Simulation summary

When FeCo₄Pd₃Pt₂ in Pmmm, orthorhombic is calculated with DFT-PBEsol, the DOS within ~0.4 eV of E_F is 1.119 states/eV per atom, the spin polarization near E_F is -62.83 %, the max. atomic spin moment m_s is 2.953 Bohr magnetons and the E_mix (ref. FeCo₄Pt₅ and FeCo₄Pd₅, both Pmmm) is -5.012 meV/atom.